| crystal | system | theory | remark | I_IR per cell (E ⊥ surface) [km/mol] |
|---|---|---|---|---|
| α-cristobalite SiO₂(101) with a single-silanol density of 4.9 nm⁻² | band of the rock of CH3 bonded to C (mixed with the C-C stretch of CH3 bonded to C; the 4th highest in wavenumber of 5 such; 2 modes per cell) at the reacting site after the step O-HfCl3* + tBuOH → O-HfCl2(OtBu)* + HCl (earlier: HfCl4 binds at O-H and loses Cl as HCl), 1.6 nm² surface cell | r2SCAN+rVV10 | not checked against measurements; the product may have lower forms | 8.5 |
| otherwise H-saturated Si(110) surface | band of the umbrella of GeH3 bonded to Si (2 modes per cell) at the reacting site after the step Ge2H6(g) → GeH3* + GeH3* (at two top atoms that face each other across a trough (bare Si and bare Si)), 1.3 nm² surface cell | rev-vdW-DF2 | not checked against measurements; the product may have lower forms | 140 |
| β-Si₃N₄(0001) with 6.0 NH₂/nm² and 6.0 NH/nm² | band of the antisymmetric N-H stretch of weakly hydrogen-bonded NH2 bonded to Hf and Si (mixed with the N-H stretch of weakly hydrogen-bonded NH bonded to two Si; one mode per cell) at the reacting site after the step N-H* + Hf(NMe2)4 → N-Hf(NMe2)3* + HNMe2, 1.5 nm² surface cell | r2SCAN+rVV10 | not checked against measurements; the product may have lower forms | 4.8 |
| hydroxylated α-Al2O3(0001), with 15.3 bridging OH per nm² | band of the O-H stretch of hydrogen-bonded OH bonded to two Al (one mode per cell) at the reacting site before the step O-H* + Si(nPr)Cl3 → O-Si(nPr)Cl2* + HCl, 1.4 nm² cell | DFT-PBEsol | not checked against measurements | 0.2 |
| hydroxyl-covered monoclinic HfO₂(001) with 7.6 bridged OH groups per nm² | band of the bend of OH bonded to three Hf (mixed with the bend of OH bonded to two Hf; the lower in wavenumber of 2 such; one mode per cell) at the reacting site before the step O-H* + O-HfCl3* → (O)2HfCl2* + HCl (earlier: HfCl4 binds at O-H and loses Cl as HCl; one surface proton had also moved), 1.1 nm² surface cell | DFT-PBEsol | not checked against measurements; less sure, as it couples to atoms that were held | 0.2 |